## the reaction CH2NH2* → CH2* + NH2* on Ni/Si-terminated NiSi(010) (axes b < a < c)
rev-vdW-DF2 results
remark: this method missed its lab check
activation barrier from the adsorbed reactant: 1.25 eV

## the reaction cyclo[C(CH2CH3)CH2CH2CH2CH2]* → cyclo[C(CH2CH3)CH2CH2CH2CH]* + H* on Al/Ru-terminated RuAl(110)
optB88-vdW//rev-vdW-DF2 results
remark: the same calculation in rev-vdW-DF2 missed its lab check
activation barrier from the adsorbed reactant: 0.02 eV